{"compound": "aqueous cleavage of the Si-O bond of SiF-O at a corner of the cage Si4O6, whose other corners bear H (a cluster model of SiO2) by acid hydrolysis with H3O⁺", "system": "3 extra explicit H2O, [etchant] = 1 M, second alternative to the lowest path found, associative", "method": "LC-ωPBE-D3(BJ)/SMD//B3LYP-D4", "remark": "this method missed its lab check; probably too high, as the hydronium must stay beside the bond", "Gibbs free energy of activation ΔG‡ at 25 °C for the greatest climb from the reactants or any previously reached minimum [kJ mol⁻¹]": 65.7}
{"compound": "α-alumina", "space_group": "R-3c", "system": "Ga substituting for Al complexed with a H interstitial defect (Ga_Al–H_i), charge -1, atom: Ga with 1 H at 1.58 Å and 6 O at 1.95 to 2.22 Å, part of the defect", "method": "PBEsol ΔSCF on r2SCAN geometries", "remark": "such values missed their lab check, which had only other elements", "Ga 2p core-level binding energy shift relative to substitutional Ga on the Al site in charge state 0 [eV]": -0.89}
{"compound": "bare W(110)", "system": "reaction [C2H3O2]* + HfCl4 → Cl* + [C2H3O2]HfCl3* at a full inhibitor layer of acetic acid (bound by AcOH → C2H3O2* + ½ H2; 7.4 per nm²), less one molecule per cell,, 1.48 nm² cell, gas at 10 Pa", "method": "transition-state theory on r2SCAN+rVV10", "remark": "not checked against measurements; the product can fall back, so it assumes a further step that takes 1 s; with estimated vibrations", "log10 of the net rate per site in s⁻¹ at 150 °C, ignoring competing reactions": -19.0, "log10 of the net rate per site in s⁻¹ at 250 °C, ignoring competing reactions": -18.1, "log10 of the net rate per site in s⁻¹ at 350 °C, ignoring competing reactions": -17.4}
{"compound": "amorphous InGaZnO_x (In/Ga/Zn molar ratio 1/2/1)", "system": "O atom (bonded to 1 In, 1 Ga and 2 Zn; 2.56 Å from the defect) at an O vacancy (charge +2; the missing O was bonded to 1 In, 2 Ga and 1 Zn; nearest metals Ga at 2.4 Å, Zn at 2.5 Å, In at 2.5 Å, Ga at 2.8 Å and Ga at 3.6 Å)", "method": "LAK on r2SCAN geometries", "remark": "such values missed their lab check; a learned potential made the glass", "C_Q(¹⁷O) [MHz]": 2.30}
{"compound": "(benzene)(1,3-cyclohexadiene)ruthenium adsorbed on Si(100)-(2×1), with one OH and one H on each dimer, and every OH on the same side of the row", "system": "molecularly adsorbed at 0.85 per nm²", "method": "rev-vdW-DF2//r2SCAN+rVV10", "remark": "not checked against measurements", "adsorption energy, defined as E(adsorbate/surface) − E(surface) − E(free adsorbate) [eV]": -0.70}
{"compound": "gas-phase bond fission of TaS2 yielding TaS + S", "method": "PBE0-D3(BJ)//ωB97X-D3(BJ)", "remark": "not checked against measurements; a ground state's spin is unsure", "energy required to break the bond at T = 0 K [eV]": 5.44}
{"compound": "α-quartz germanium dioxide", "system": "Li interstitial defect (Li_i)", "method": "DD-RSH-CAM", "remark": "a lower state may be missing; the host's gap may be too wide; this method missed its lab check", "(0/+1) defect level above the top of the valence band [eV]": 8.18, "(0/+1) defect level below the bottom of the conduction band [eV]": 0.48}
{"compound": "hexagonal wurtzite AlN(0001) slab between the O-terminated (101) surfaces of two IrO2 electrodes shorted together", "system": "8 cation planes thick, rutile IrO2 strained to fit the film, single domain, polarized from bottom to top, with one N moved from the film's outermost layer into the electrode at the top interface, one per 50 Å², neutral cell, planes counted from the interface that the polarization points away from", "method": "r2SCAN+rVV10", "remark": "not checked against measurements; an electrode reconstructed; the vacancy moved or changed its form; the defect is spread over several sites", "average cation Bader charge in cation layer 7 [e]": 2.39, "average cation Bader charge in cation layer 8 [e]": 2.38}
{"compound": "the aqueous equilibrium [Au(H2O)2]⁺ + C2H7NO ⇌ [Au(C2H7NO)(H2O)]⁺ + H2O", "system": "ligand, in any protonation state: ethanolamine", "method": "ωB97M-V/SMD//B3LYP-D4 with no outer waters", "remark": "this method missed its lab check; the method's mean absolute error on like measurements is 8.1 log units", "log10 of the complex formation constant at 25 °C": 13.7, "standard molar Gibbs energy of reaction at 25 °C [kJ mol⁻¹]": -78.2}
{"compound": "w-Al0.67Sc0.33N:In with In at 4.17% of cation sites", "system": "cell and ions relaxed to zero stress, one Al30Sc16In2N48 SQS cell, single ferroelectric domain", "method": "DFT (LDA)", "remark": "the same calculation in r2SCAN+rVV10 missed its lab check", "d33 piezoelectric coefficient [pm/V]": 32.1, "d31 piezoelectric coefficient [pm/V]": -11.5, "d15 piezoelectric coefficient [pm/V]": -2.7, "d33,f of a substrate-clamped film along the c axis [pm/V]": 14.93}
{"compound": "boron replacing one silicon atom in the outermost layer of the (210) surface of TiSi terminated by silicon and titanium", "system": "axes b < c < a", "method": "r2SCAN+rVV10 on rescaled rev-vdW-DF2 geometries", "remark": "the same calculation in rev-vdW-DF2 missed its lab check on pure metals", "E_form(B_Si) with respect to BH3(g) − 3/2 H2(g) and solid Si [eV]": 0.23, "segregation energy ΔE_seg referenced to a like site 5.0 Å beneath the surface (negative values favour this site) [eV]": 0.74}
{"compound": "monoclinic hafnium oxide", "system": "S substituting for O complexed with a vacancy on the O sublattice (SO–VO), q = +2, 3-fold coordinated O site, host O–Hf bond lengths 2.04–2.14 Å", "method": "DFT-r2SCAN", "Q_Hf (Bader, single atom at r = 2.0 Å from the defect centre) [e]": 2.53, "Q_O (Bader, single atom at r = 2.5 Å from the defect centre) [e]": -1.30, "Q_O (Bader, single atom at r = 2.6 Å from the defect centre) [e]": -1.36, "q_Bader(Hf) averaged over 3 atoms 2.7 Å from the defect center [e]": 2.59, "Q_O (Bader, single atom at r = 2.8 Å from the defect centre) [e]": -1.33, "Q_O (Bader, single atom at r = 3.0 Å from the defect centre) [e]": -1.37}